DFT results

Calculations on La1 Mg7 Zn5 (Imm2) with r²SCAN yield an intrinsic resistivity at 300 K of 14.0 micro-ohm cm.
Calculations on Ge1 Sb1 Zr1 (P4/nmm) with r²SCAN yield an intrinsic resistivity at 300 K of 23.0 micro-ohm cm.
With r²SCAN, we obtain for Ag3 Bi1 Se4 (I-42m) an intrinsic resistivity at 300 K of 140.0 micro-ohm cm.
Calculations on Ge2 Ir2 Sr1 (I4/mmm) with r²SCAN yield an intrinsic resistivity at 300 K of 18.0 micro-ohm cm.
Calculations on Mg3Ni2Ga (Fd-3m) with r²SCAN yield an intrinsic resistivity at 300 K of 12.0 micro-ohm cm.
Calculations on Li8 Pb3 (R-3m) with PBEsol + spin-orbit coupling yield an intrinsic resistivity at 300 K of 27.0 micro-ohm cm.
With r²SCAN, we obtain for La1 Mg6 Zn6 (Immm) an intrinsic resistivity at 300 K of 12.0 micro-ohm cm.
With r²SCAN, we obtain for CrB-type HfNi an intrinsic resistivity at 300 K of 26.0 micro-ohm cm.